{"formula": "rock-salt AlSb", "sg": "Fm-3m, #225", "case": "under 0.5 GPa", "xc": "PET-OMat-S (machine-learned potential)", "enthalpy difference with respect to wurtzite [meV/atom]": 199.0}
{"formula": "VCu6TlO8", "sg": "Imm2, #44", "xc": "PBE+U", "formation energy per atom [eV atom⁻¹]": -0.72}
{"formula": "WOSe", "sg": "P-6m2, #187", "case": "-1.5% [0001] uniaxial strain", "xc": "rev-vdW-DF2", "lattice parameter along the a axis [Å]": 3.033, "lattice parameter c [Å]": 11.67, "ρ [g/cm^3]": 9.956, "mean nearest-neighbour distance [Å]": 2.313, "shortest W–neighbor distance in the first coordination shell [Å]": 2.118, "largest W–ligand distance in the first coordination shell [Å]": 2.508}
{"formula": "ScTe2Sb3Se", "sg": "R3m", "case": "-3% biaxial strain in the (10-10) plane, other dimensions held", "xc": "DFT-PBE", "mean nearest-neighbour distance [Å]": 2.897, "shortest Sb–neighbor distance in the first coordination shell [Å]": 2.818, "largest Sb–ligand distance in the first coordination shell [Å]": 3.242}